When monoclinic C17H16O3 (No. 4) is calculated with r²SCAN + spin-orbit coupling, the valence spin splitting is 0.00 meV and the conduction spin splitting is 0.00 meV.

We ran r2SCAN on orthorhombic Mg8 Ni1 Pt2 (No. 71) and found that its width of hyperbolic range is 0.00 eV and its mean interband ε2 from 800 to 2500 nm is 44.

When Nb3CrMn2 (P4/mmm) is calculated with r2SCAN, the states at the Fermi level per eV per atom of its element (Nb 4d) is 0.21, the states at the Fermi level per eV per atom of its element (Cr 3d) is 0.55 and the states at the Fermi level per eV per atom of its element (Mn 3d) is 0.37.

We ran r2SCAN on monoclinic Ag1 La2 S4 (No. 14) and found that its mean Bader charge (Ag) is 0.31 e, its mean Bader charge (La) is 1.92 e and its mean Bader charge (S) is -1.04 e.

When rhombohedral K3 Te8 Y3 Zr1 (No. 166) is calculated with r²SCAN+rVV10, the formation energy is -1.5 eV/atom.

When PbGe(BO3)2 (R-3) is calculated with r2SCAN, the distance to the next valence band is 0.70 eV.

We ran r2SCAN on monoclinic Al1 Au7 Zn2 (No. 15) and found that its states at the Fermi level per eV per atom of its element (Au 5d) is 0.076, its states at the Fermi level per eV per atom of its element (Zn 3d) is 0.006 and its states at the Fermi level per eV per atom of its element (Al 3p) is 0.42.

When tetragonal Au1 Ga3 Sr2 Zn4 (No. 115) is calculated with r2SCAN, the formation energy is -0.4 eV/atom.

We ran r²SCAN+rVV10 shifted to the HSE06 gap on Ba2SrTe3 (Immm) and found that its refractive index at 589 nm (along a) is 2.52, its refractive index at 589 nm (along b) is 2.52 and its refractive index at 589 nm (along c) is 2.53.

We ran r2SCAN on orthorhombic B6 Er2 Ni3 (No. 65) and found that its elastic constant (C44) is 155 GPa, its elastic constant (C55) is 172 GPa and its elastic constant (C66) is 147 GPa.

We ran r2SCAN on Ti8ON7 (Fm-3m) and found that its nearest neighbours (Ti–N) is 2.03 Å and its nearest neighbours (Ti–O) is 2.22 Å.

When orthorhombic Al4 Ca2 Cu1 Ir1 (No. 38) is calculated with r2SCAN, the nearest neighbours (Cu–Al) is 2.50 Å, the nearest neighbours (Ir–Al) is 2.53 Å, the nearest neighbours (Ca–Ir) is 2.89 Å and the nearest neighbours (Ca–Cu) is 2.90 Å.